DFT results

HISS gives NbNi2Cu in P4/mmm (on the lattice of NbIr2Cu) (remark: doubtful) a wavenumber of the lowest-lying optical phonon at the Brillouin zone centre (negative if imaginary) of 135.0 1/cm.

SevenNet-0 (machine-learned potential) predicts that tetragonal Ta2AgPt5 in P4/mmm (remark: without LO-TO splitting) has a maximum zone-center phonon frequency (no LO-TO splitting) of 170 1/cm.

PBEsol gives monoclinic Ag6AsPS8 in Pm (uniaxial strain ε = -1.6% along [100]) a total energy per atom referenced to zero strain of 0.823 meV per atom and a uniaxial stress (tension positive) of -0.634 GPa.

HSE06 predicts that rhombohedral RbBa2O6At in R-3 has a volume per atom of 18.5 Å3/atom.

PBEsol gives trigonal In5AlSb3As3 in P3m1 a bulk modulus of 49 GPa.

r²SCAN+rVV10 predicts that monoclinic Cd4Hg2Se4TeS in Cm has an enthalpy of formation of -0.53 eV per atom.

r2SCAN gives trigonal Ti4Ga2CN in P-3m1 an a-axis lattice constant of 3.039 Å, a cell parameter along the c axis of 13.26 Å, a D_calc of 5.590 g/cm^3 and a ⟨dNN⟩ of 2.265 Å.

vdW-DF3-opt1 predicts that Cu2ZnHfSe4 in I-42m has a calculated bandgap energy of 0.89 eV.

PBEsol gives NbMoN in P4/nmm (-1% biaxial strain in the (001) plane) (remark: without LO-TO splitting) a maximum zone-center phonon frequency (no LO-TO splitting) of 583 1/cm.

r²SCAN+rVV10 gives tetragonal Sc5Co4Pd in P4/mmm (remark: doubtful: the cells may be in different spin or electronic states, so their differences needn't come from the stated change) an electronic DOS in a window of about ±0.2 eV centered on the Fermi energy of 0.481 states/eV per atom.

MACE-MPA-0 (machine-learned potential) predicts that tetragonal MnCo5Pt2 in I4/mmm has a volume per atom of 12.5 Å3/atom.

PET-MAD-S 1.6 (machine-learned potential) predicts that trigonal V2Nb2CN in P3m1 has a wavenumber of the lowest-lying optical phonon at the Brillouin zone centre (negative if imaginary) of 41.50 1/cm.